First-principles data

We ran ωB97M-V//ωB97X-D3(BJ) on the gas-phase dissociation Sb(SiMe3)Cl2⁺ → Sb(SiMe3)Cl + Cl⁺ (remark: not checked against measurements) and found that its dissociation energy at 0 K is 8.29 eV. When the gas-phase dissociation SeMePh⁺ → SeMe⁺ + Ph is calculated with ωB97M-V//ωB97X-D3(BJ) (remark: not checked against measurements), the dissociation energy at 0 K is 4.26 eV. We ran ωB97M-V//ωB97X-D3(BJ) on the gas-phase dissociation Nb(O)Et3⁺ (rearranged) → Nb(O)Et2⁺ + C2H5 (remark: not checked against measurements) and found that its dissociation energy at 0 K is 1.17 eV. When the gas-phase dissociation Pd(OH)(dmap)⁺ → Pd(dmap)⁺ + OH (dmap: 1-dimethylamino-2-propoxo) is calculated with ωB97M-V//ωB97X-D3(BJ) (remark: not checked against measurements; the ion is at best metastable), the dissociation energy at 0 K is 2.04 eV. When the gas-phase dissociation SeMe(NHtBu)⁻ (in loosely held pieces) → Se(NHtBu)⁻ + CH3 is calculated with ωB97M-V//ωB97X-D3(BJ) (remark: not checked against measurements; the ion is at best metastable), the dissociation energy at 0 K is 0.84 eV. We ran ωB97M-V//ωB97X-D3(BJ) on the gas-phase dissociation WOCl4(py)⁺ → WOCl4 + pyridine⁺ (py: pyridine) (remark: not checked against measurements) and found that its dissociation energy at 0 K is 0.77 eV. When the gas-phase dissociation RhCp(NCMe)⁺ (rearranged) → RhCp + MeCN⁺ (NCMe: acetonitrile) is calculated with ωB97M-V//ωB97X-D3(BJ) (remark: not checked against measurements), the dissociation energy at 0 K is 7.29 eV. When the gas-phase dissociation Hf(allyl)(NMe2)3⁻ → Hf(allyl)(NMe2)2 + NMe2⁻ is calculated with ωB97M-V//ωB97X-D3(BJ) (remark: not checked against measurements), the dissociation energy at 0 K is 3.23 eV. When the gas-phase dissociation Cr(CO)4(CNMe)⁺ → Cr(CO)4 + CNMe⁺ (CNMe: methyl isocyanide) is calculated with ωB97M-V//ωB97X-D3(BJ) (remark: not checked against measurements; far from the other functionals; the double hybrid and the other functionals disagree; a ground state's spin is unsure), the dissociation energy at 0 K is 6.64 eV. We ran ωB97M-V//ωB97X-D3(BJ) on the gas-phase dissociation Ni(OH)(dmap)⁺ → Ni(dmap)⁺ + OH (dmap: 1-dimethylamino-2-propoxo) (remark: not checked against measurements) and found that its dissociation energy at 0 K is 2.44 eV. We ran ωB97M-V//ωB97X-D3(BJ) on the gas-phase dissociation Sn(dmae)2⁺ → Sn(dmae)⁺ + dmae (dmae: 2-dimethylaminoethoxo) (remark: not checked against measurements) and found that its dissociation energy at 0 K is 2.61 eV. When the gas-phase dissociation MeSH⁺ → SMe⁺ (rearranged) + H (parent molecule: methanethiol) is calculated with ωB97M-V//ωB97X-D3(BJ) (remark: not checked against measurements), the dissociation energy at 0 K is 2.18 eV. We ran ωB97M-V//ωB97X-D3(BJ) on the gas-phase dissociation ZrCl3(dmae)⁻ → ZrCl2(dmae) + Cl⁻ (dmae: 2-dimethylaminoethoxo) (remark: not checked against measurements) and found that its dissociation energy at 0 K is 2.25 eV. We ran ωB97M-V//ωB97X-D3(BJ) on the gas-phase dissociation CuCl(NMe3)⁻ (in loosely held pieces) → Cu(NMe3) + Cl⁻ (remark: not checked against measurements; the ion is at best metastable; a dipole-bound anion wouldn't show in this basis) and found that its dissociation energy at 0 K is 1.11 eV. When the gas-phase dissociation guan⁺ (rearranged) → (CH3)2CHNCNCH(CH3)2 + NMe2⁺ (rearranged) (parent molecule: the neutral radical of the N,N'-diisopropyl-2-dimethylamidoguanidinato ligand) is calculated with ωB97M-V//ωB97X-D3(BJ) (remark: not checked against measurements), the dissociation energy at 0 K is 1.10 eV.